DFT results

Calculations on Ni2V8O15 [C2/c] (transition: Curie) with r2SCAN disordered spins yield a mean-field Curie temperature from disordered spins of 542 K.